DFT results

| formula | symmetry | system | theory | remark | result |
|---|---|---|---|---|---|
| gas-phase ion-pair formation e⁻ + SiCl3(NMe2) → SiCl2(NMe2)⁺ + Cl⁻ + e⁻ | - | - | PBE0-D3(BJ)//ωB97X-D3(BJ) | not checked against measurements | thermochemical threshold energy at 0 K 7.82 eV |
| amorphous HfO2 with 6.7 OH per nm² | - | reaction O-H* + Hf(MeCp)2Me2 → O-Hf(MeCp)2Me* + CH4 (Hf(MeCp)2Me2 = dimethylbis(methylcyclopentadienyl)hafnium) at a full inhibitor layer of bis(dimethylamino)dimethylsilane (bound by SiMe2(NMe2)2 + H* → SiC4H12N* + C2H7N; 1.7 per nm²), 1.19 nm² cell | optB88-vdW//r2SCAN+rVV10 | not checked against measurements; one patch of a glass that a learned potential made | transition-state energy (relative to the separated reactants) 0.86 eV; shift of the transition-state energy by the inhibitor (inhibited less uninhibited surface, each at its best site) 1.45 eV; reaction energy (from the separated reactants to the adsorbed products) -1.79 eV; reaction energy (from the separated reactants to the separated products) -1.45 eV |
| peroxide center from intrinsic hole trapping (q = +2) in amorphous indium-gallium-zinc oxide with a metal atom ratio of 1:1:4 | - | on atoms within a few Å of an O site at the top of the valence band, originally bonded to Zn at 1.93 Å, Zn at 1.98 Å, Zn at 2.00 Å, Zn at 2.04 Å, Fermi level at the conduction band minimum, against the perfect film | HSE06 (relaxed in HSE06) | a learned potential made the glass; not checked against measurements, and a related check on crystals missed; one site in one model | formation energy (charge +2) 3.57 eV |
| orthorhombic (oIII, Pca2_1) ZrO2 with 1.56% of its oxygen sites left vacant without charge compensation | - | -2% biaxially strained (111) film, modeled with a cell of Zr32O63 | r2SCAN | not checked against measurements | mean static permittivity (at fixed strain) 24.6; static permittivity normal to the film (at fixed strain) 25.9; mean optical permittivity 5.25; static permittivity along the long axis a (at fixed strain) 21.0; static permittivity along b (at fixed strain) 25.8; static permittivity along the polar axis c (at fixed strain) 26.8 |
| bare Pd(111) | - | reaction SiMe3(NMe2) → SiMe3* + NMe2* (dissociative adsorption), 1.05 nm² cell | r2SCAN+rVV10 | this method missed its lab check on barriers; r2SCAN+rVV10's magnetism here may be an artefact | activation barrier (from the adsorbed state) 1.23 eV; transition-state energy (relative to the separated reactants) -0.28 eV; reverse barrier 0.66 eV; overall barrier (largest rise from any state to a later one) 1.23 eV |
| β-Ga2O3 | C2/m | Ca on Ga's site next to interstitial H, charge 0, at a 6-fold site of Ga, C1 symmetry | PBEsol at r2SCAN's lattice | - | bond length H-O (at the defect, 80-site cell, one k-point) 1.036 Å; distance H···O (to the nearest acceptor that the defect's H faces, 80-site cell, one k-point) 1.539 Å |
| Ir on free-standing pristine 1L 1H-MoS2 under +2% biaxial strain (tensile) | - | TS for passing through the sheet | r2SCAN+rVV10 | - | deformation energy of the sheet 6.40 eV |
| amorphous Al2O3 with a surface fluorine density of 7.2 nm⁻² | - | Cl atom (bonded to Ta; Cl-Ta 2.33 Å) of intact adsorbed TaCl5, θ = 0.90 nm⁻² | r2SCAN ΔSCF on r2SCAN+rVV10 geometries | not checked against measurements; one small patch, and a learned potential made the glass; the surface is metastable, as it has a lower form; a bond of the surface opens | core-level Cl 2p3/2 binding-energy shift (relative to Cl bonded to Ta in gaseous TaCl5, 2.27 Å from its heavy neighbour) -1.49 eV; initial-state part of the Cl 2p3/2 shift (relative to Cl bonded to Ta in gaseous TaCl5, 2.27 Å from its heavy neighbour) -0.73 eV; final-state (screening) part of the Cl 2p3/2 shift (relative to Cl bonded to Ta in gaseous TaCl5, 2.27 Å from its heavy neighbour) -0.76 eV |
| an As dangling bond (backed by two Ga) with added H near the interface of Al2O3 on As-terminated GaAs(001) | - | 0.7 Å into the GaAs from interface 1, the upper As-terminated (001) face of GaAs against Al2O3 | r2SCAN | one site in one model; a lower structure may be missing; not checked against measurements | passivation reaction energy (negative if exothermic) exchanging atoms with H2 molecules (Fermi level at mid-gap of GaAs) -0.23 eV |
| amorphous indium gallium zinc oxide with an atomic ratio of In:Ga:Zn = 4:2:3 | - | O atom (bonded to 2 Ga and 1 Zn; 2.91 Å from the defect) at interstitial H (charge -1; as a hydroxyl; nearest metals Zn at 2.5 Å, Zn at 2.5 Å, In at 2.6 Å, In at 2.9 Å and In at 3.0 Å) | r2SCAN | not checked against measurements; a learned potential made the glass; it may ionize in a larger cell; metals trap two of the electrons, and in HSE06 such forms are almost never as stable as charge +1; without the cell's charged background, about 0.2 eV higher per unit of positive charge; with the core hole its sign may differ | initial-state O 1s binding-energy shift (relative to its element's mean in the defect-free film) 0.51 eV; initial-state O 1s binding-energy shift (relative to the same atom without the defect) 0.07 eV |
| rock salt Al0.83Sc0.17N with La on 2.08% of the cation sites | - | stress-free, one quasi-random Al39Sc8LaN48 cell | r2SCAN+rVV10 | - | effective coordination number of N 5.7; mean bond length of N 2.064 Å |
| low-density a-InGaZnO4 (ρ = 5.53 g/cm³) | - | O vacancy holding one H (charge 0; as H on metal; the missing O was bonded to 3 In and 1 Ga; nearest metals In at 1.9 Å, Zn at 2.1 Å, In at 2.3 Å, Ga at 3.0 Å and Ga at 3.5 Å) | HSE06 | not checked against measurements; a learned potential made the glass | energy relative to the mean of the two neighbouring charge states (positive if this form is never stable) 1.40 eV |
| gas-phase dissociation nPrCHO⁺ → CH3CH2CH2CO⁺ + H | - | parent molecule: butanal | ωB97M-V//ωB97X-D3(BJ) | not checked against measurements | dissociation energy at 0 K 0.64 eV |
| CH2N adsorbed on Hf/N-terminated HfN(100) | - | - | RPBE//rev-vdW-DF2 | the same calculation in rev-vdW-DF2 missed its lab check; the program warned about an electronic state | formation energy (against CH4(g), NH3(g) and H2(g)) 1.50 eV |
| dissociation of adsorbed SiH2CH2CHCH2 into adsorbed CH2CHCH2 and SiH2 on the Si-terminated NiSi2(111) surface | - | - | rev-vdW-DF2 | not checked against measurements | reaction energy (each species adsorbed separately) 0.27 eV |
| one Mg atom on free-standing pristine monolayer 1T-HfSe2 | - | where it lands | r2SCAN+rVV10 | this method missed its lab check | distance from the sheet's mid-plane 2.61 Å |
| reactant complex (RC) for the ligand-exchange reaction AlH(CH3)2 + AlCl3 → AlH(CH3)Cl + Al(CH3)Cl2 in the gas phase | - | singlet state | ωB97X-D3(BJ) | - | Al-C distance (bond that the reaction forms) 3.97 Å; Al-C Mayer bond order (bond that the reaction forms) 0.00 |
| heterobilayer of InSe stacked on polar α-In2Se3 | - | 1×1/1×1 stack, matching strain applied to the polar layer, its polarization P switched away → toward InSe | HSE06-D3(BJ) on r2SCAN+rVV10 geometries | not checked against measurements | change in energy 1.09 meV/Å²; change in the electrostatic potential step (vacuum above minus below) 2.746 V |
| CH3NCH2(ads) → CH3NCH(ads) + H(ads) on the Mo(321) surface | - | - | r2SCAN+rVV10//rev-vdW-DF2 | not checked against measurements | reaction energy (each species adsorbed separately) -0.57 eV |
| third transition state in the aqueous cleavage of the Ge-Si bond of Ge(SiH3)F2-SiH3 (a cluster model of SiGe) by F⁻ | - | 3 further explicit waters, etchant at 1 mol/L, associative path; at this point: Ge-Si breaks | ωB97M-V/SMD//B3LYP-D4 | - | Ge-Si Wiberg bond order (bond to the leaving group) 0.14; intrinsic atomic orbital charge on the central Ge 1.39 e; intrinsic atomic orbital charge on the leaving Si -0.26 e |
| HfO2/SiO2/Si0.75Ge0.25(001) (channel strained to Si) | - | O atom (bonded to 4 Hf at 2.10 to 2.24 Å; 4.9 Å into the amorphous HfO2 from the SiO2/HfO2 interface nearest the channel's upper face) in a stack | HSE06 ΔSCF | atoms' shifts narrowly missed their lab check; one small model of the interface; the alloy is an ordered stand-in; includes this model's interface dipole | core-level O 1s binding-energy shift (relative to the mean line inside the amorphous SiO2 on the channel's upper face) -1.04 eV |
| F-43m 3C-SiC with 1.56% Ge occupancy of the C site (7.6×10²⁰ cm⁻³) | - | periodically doped with neutral impurities, r2SCAN cell parameters from before doping, excluding SOC | TASK on r2SCAN geometries | not checked against measurements | band velocity relative to the undoped band's (corrected for the array's band folding, conduction band, at the level that one electron per dopant would reach) 1; spectral weight kept by the unfolded band (conduction band, at the level that one electron per dopant would reach) 96 %; share of the band on Ge (conduction band, at the level that one electron per dopant would reach) 1.5 %; share of the band on the replaced atom before doping (conduction band, at the level that one electron per dopant would reach) 0.4 % |
| surface reaction WOCl4(ads) + Zn(ads) → WOCl3(ads) + ZnCl(ads) on W(110) | - | - | RPBE//rev-vdW-DF2 | this method puts whole depositions too far uphill | reaction energy (each species adsorbed separately) -0.98 eV |
| the gas-phase dissociation SiO⁺ → Si + O⁺ | - | - | ωB97M-V//ωB97X-D3(BJ) | not checked against measurements; unsure, as CCSD(T) disagrees | dissociation energy at 0 K 10.54 eV |
| gas-phase reaction VCl3(NHMe) → VCl3 + NHMe | - | - | a collision-limit estimate on ωB97M-V//PBE0-D3(BJ) | not checked against measurements; unsure, as CCSD(T) disagrees | log10 of an upper bound on the high-pressure rate constant in s⁻¹ (200 °C) -9.4; log10 of an upper bound on the high-pressure rate constant in s⁻¹ (300 °C) -4.5; log10 of an upper bound on the high-pressure rate constant in s⁻¹ (400 °C) -1.0 |
| gas-phase reaction Ti(NMe2)3(NEt2) → Ti(NHEt)(NMe2)3 + C2H4 | - | - | transition-state theory on ωB97M-V//PBE0-D3(BJ) | not checked against measurements | log10 of the high-pressure rate constant in s⁻¹ (200 °C) -17.3; log10 of the high-pressure rate constant in s⁻¹ (300 °C) -12.0; log10 of the high-pressure rate constant in s⁻¹ (400 °C) -8.3 |
| diamond (C) | - | Br_i migration, path: the lowest for long-range travel, charge +1 | PBEsol | - | migration barrier 5.49 eV |
| LuAg2 | I4/mmm | r2SCAN structure | r2SCAN + Boltzmann transport with a constant mean free path | this method missed its lab check | apparent carrier density from the size of the mean Hall coefficient at 295 K 6.27 ×10²² cm⁻³; Hall mobility at 295 K per nm of mean free path 0.619 cm²/(V s) |
| OH-covered a-SiO2 with 4.1 OH nm⁻² | - | reaction O-Si(nPr)(OMe)2* + H2O → O-Si(nPr)(OH)(OMe)* + MeOH (co-reactant's ligand exchange; following O-H* + Si(nPr)(OMe)3 → O-Si(nPr)(OMe)2* + MeOH; the grafted Si is bonded to one O of the surface), slab model with a 1.45 nm² lateral cell | transition-state theory on ωB97M-V//r2SCAN+rVV10 | r2SCAN+rVV10 missed its lab check on barriers; one patch of a glass that a learned potential made | log10 of the rate of crossing the barrier in s⁻¹ (from the gas at 1 Torr, per free site, 100 °C) -8.8; log10 of the rate of crossing the barrier in s⁻¹ (from the gas at 1 Torr, per free site, 200 °C) -6.7; log10 of the rate of crossing the barrier in s⁻¹ (from the gas at 1 Torr, per free site, 300 °C) -5.4; log10 of the rate of crossing the barrier in s⁻¹ (from the gas at 1 Torr, per free site, 400 °C) -4.4; log10 of the rate constant of crossing the barrier in s⁻¹ (from the adsorbed state, 100 °C) -1.7; log10 of the rate constant of crossing the barrier in s⁻¹ (from the adsorbed state, 200 °C) 1.1 |
| adsorbed Au atom (Au_ad) on free-standing monolayer 1T-SnS2 | - | - | HSE06 | the defect holds the carrier little better than the perfect sheet does; such values missed their lab check | transition level above valence band (+2/+1) -0.62 eV; transition level below conduction band (+2/+1) 3.14 eV; transition level relative to the vacuum level (+2/+1) -8.06 eV |
| Ru2Si | Pnma | 0.2 at.% excess Si | r2SCAN + dilute-defect thermodynamics | this method missed its lab check on diffusion in compounds | effective activation energy at 300 °C of diffusion by the Ru vacancy, formation plus migration (along a) 2.88 eV; effective activation energy at 300 °C of diffusion by the Si vacancy, formation plus migration (along a) 5.82 eV |
| NbOBr + Br channel of gas-phase NbOBr2 dissociation | - | - | r2SCAN-D4//ωB97X-D3(BJ) | not checked against measurements | bond dissociation energy at 0 K 4.27 eV |